- In2GaAlAsSb3 (Cm): GGA-PBEsol bulk elastic modulus 50 GPa
- ordered Si0.25Ge0.75O2 (C2): r²SCAN bulk elastic modulus 19 GPa
- Pb3ZrHf2 (Cmmm): HSE bulk elastic modulus 96 GPa
- CsBrCl2 (R-3m): GGA-PBEsol bulk elastic modulus 13 GPa
- Ru2VSi (P4/mmm): LDA bulk elastic modulus 294 GPa
- AlScO3 (Pmc2_1): GGA-PBEsol bulk elastic modulus 198 GPa; vs experimental value: AlScO3 (GdFeO3-type perovskite, Pnma): bulk modulus = 218 GPa (isothermal, from high-pressure compression)
- RbKAsOF5 (Imm2): GGA-PBEsol bulk elastic modulus 18 GPa
- CsHF2 (R-3m): GGA-PBEsol bulk elastic modulus 17 GPa
- PbCa4O5 (I4/m): GGA-PBEsol bulk elastic modulus 111 GPa
- CaAgPtGe2 (I-4m2): GGA-PBEsol bulk elastic modulus 94 GPa
- HgNa2Br2I2 (P1): PET-OMat-S (machine-learned potential) bulk elastic modulus 6 GPa
- Ru2LuP2 (I4/mmm): SevenNet-0 (machine-learned potential) bulk elastic modulus 154 GPa
- AlIn3SbN3 (Pmm2): GGA-PBEsol bulk elastic modulus 101 GPa
- Pb2SrTl2Se4 (C2/m): SevenNet-l3i5 (machine-learned potential) (remark: doubtful: it relaxed to a cell whose proportions differ from the given one's by over 8%) bulk elastic modulus 19 GPa
- MoCo6Ga (P4/mmm): SevenNet-l3i5 (machine-learned potential) bulk elastic modulus 186 GPa
- ordered MgSn0.5Si0.5N2 (I-42m): GGA-PBEsol bulk elastic modulus 157 GPa
- chalcopyrite GaLiSe2: MACE-MPA-0+D3(BJ) (machine-learned potential) bulk elastic modulus 41 GPa
- ordered Sc0.5Al0.5YN2 (I-4): MACE-MPA-0 (machine-learned potential) bulk elastic modulus 120 GPa
- In2AlAs2Sb (Cm): GGA-PBEsol bulk elastic modulus 55 GPa
- TiSi5C6 (P3m1): GGA-PBEsol bulk elastic modulus 210 GPa
- La4N2Te3 (C2/c): PET-OMAD-S (machine-learned potential) bulk elastic modulus 45 GPa
- MgGa2GeN4 (I-4): PET-MAD-S 1.6 (machine-learned potential) bulk elastic modulus 175 GPa
- ordered Mg0.5Cd0.25Zn0.25Se (Amm2): PET-OMAD-S+D3(BJ) (machine-learned potential) bulk elastic modulus 54 GPa
- CuPdRhTi (Pmmm): GGA-PBEsol bulk elastic modulus 210 GPa